## LiNbOsSn [F-43m]
rev-vdW-DF2 results
bulk modulus: 164 GPa

## TaRh2Ru [P4/mmm, No. 123]
PET-OMat-S (machine-learned potential) results
bulk modulus: 256 GPa

## ordered Ga0.2In0.8As [Cm, No. 8]
PET-MAD-S 1.6 (machine-learned potential) results
bulk modulus: 56 GPa

## Li3Nb2VCo3Al3 [Imm2, No. 44]
DFT-PBEsol results
bulk modulus: 153 GPa

## WMo2Mn [F-43m, No. 216]
vdW-DF3-opt2 results
bulk modulus: 281 GPa

## Sn2SiGeSe6 [R3]
DFT (LDA) results
bulk modulus: 54 GPa

## BaPbW2O6 [Fm-3m]
DFT-HSE06 results
bulk modulus: 218 GPa

## Ba2Ca2As2O [I4/mmm]
PET-OMAD-S (machine-learned potential) results
bulk modulus: 46 GPa

## CsSrInCl6 [P312]
DFT-PBEsol results
bulk modulus: 13 GPa

## Zr2Zn3Ga [Pmm2, No. 25]
DFT-HSE06 results
bulk modulus: 113 GPa

## Ru3HgSiGe [I4/mmm, No. 139]
DFT-HSE06 results
bulk modulus: 218 GPa

## Al2Pd3Zn [P4/mmm, No. 123]
DFT-HSE06 results
bulk modulus: 155 GPa

## Sr2ZnO3 [Immm, No. 71]
MACE-MPA-0 (machine-learned potential) results
bulk modulus: 95 GPa

## YHfB4 [P6/mmm]
DFT-PBEsol results
bulk modulus: 212 GPa

## ordered HfSe0.5S0.5 [Imma, No. 74]
PET-OMat-S (machine-learned potential) results
bulk modulus: 60 GPa

## Nb3Al2 [P4/mbm, No. 127]
DFT-PBEsol results
bulk modulus: 167 GPa